First-principles data

Q: What does HSE06 give for N on Si's site next to Zn on Si's site in diamond cubic Si (Fd-3m) (charge 0, spin 1/2, about Cs symmetry, nucleus: Si with 4 Si at 2.35 to 2.36 Å, 3.84 Å from the atom with the most spin, mean of 2 alike)?
A: The N↑ − N↓ in the atom's Voronoi cell is 0.017 electrons, the PAW-sphere s spin population of the atom is 0.001 electrons and the p-orbital spin population in the atom's PAW sphere is 0.007 electrons.